Calculated properties

HSE06 gives a substitutional Pb impurity at the Hf site in monoclinic HfO$_2$ (charge -1, spin 1/2, about C1 symmetry, nucleus: Pb with 7 O at 2.16 to 2.46 Å, part of the defect and with the most spin) (remark: this charge is never the stable one; the isotropic part lacks core polarization) an isotropic ²⁰⁷Pb hyperfine coupling a of 43817 MHz and an axial ²⁰⁷Pb hyperfine coupling b (A∥ = a + 2b) of 26.3 MHz.